DFT results

Crystal & Space group & Theory & Result \\
\hline
Sm$_{2}$ReO$_{5}$ & P4/n, tetragonal & r2SCAN & mean phonon frequency ⟨ω⟩ for Sm atoms 138 cm-1; mean phonon frequency ⟨ω⟩ for Re atoms 201 cm-1; mean phonon frequency ⟨ω⟩ for O atoms 423 cm-1 \\
cubic cobalt diselenide & - & r2SCAN & mean phonon frequency ⟨ω⟩ for Co atoms 195 cm-1; mean phonon frequency ⟨ω⟩ for Se atoms 168 cm-1 \\
Sr$_{2}$GeSe$_{2}$S$_{2}$ & Ama2, orthorhombic & r2SCAN+rVV10 & mean phonon frequency ⟨ω⟩ for Sr atoms 105 cm-1; mean phonon frequency ⟨ω⟩ for Ge atoms 211 cm-1; mean phonon frequency ⟨ω⟩ for Se atoms 130 cm-1; mean phonon frequency ⟨ω⟩ for S atoms 238 cm-1 \\
CdVO$_{3}$ & Pnma, orthorhombic & r2SCAN+U & mean phonon frequency ⟨ω⟩ for Cd atoms 122 cm-1; mean phonon frequency ⟨ω⟩ for V atoms 368 cm-1; mean phonon frequency ⟨ω⟩ for O atoms 425 cm-1 \\
La6O8Se & R-3 & r2SCAN & mean phonon frequency ⟨ω⟩ for La atoms 135 cm-1; mean phonon frequency ⟨ω⟩ for O atoms 320 cm-1; mean phonon frequency ⟨ω⟩ for Se atoms 166 cm-1 \\
Ba2SrCaSe4 & P2/m & r2SCAN+rVV10 & mean phonon frequency ⟨ω⟩ for Ba atoms 91 cm-1; mean phonon frequency ⟨ω⟩ for Sr atoms 118 cm-1; mean phonon frequency ⟨ω⟩ for Ca atoms 152 cm-1; mean phonon frequency ⟨ω⟩ for Se atoms 117 cm-1 \\
NbOI$_{2}$ (niobium oxide diiodide) & C2, monoclinic & r2SCAN+rVV10 & mean phonon frequency ⟨ω⟩ for Nb atoms 205 cm-1; mean phonon frequency ⟨ω⟩ for O atoms 382 cm-1; mean phonon frequency ⟨ω⟩ for I atoms 100 cm-1 \\
AgAuGa$_{2}$O$_{4}$ & P$\bar{6}$m2, hexagonal & r2SCAN & mean phonon frequency ⟨ω⟩ for Ag atoms 125 cm-1; mean phonon frequency ⟨ω⟩ for Au atoms 106 cm-1; mean phonon frequency ⟨ω⟩ for Ga atoms 233 cm-1; mean phonon frequency ⟨ω⟩ for O atoms 471 cm-1 \\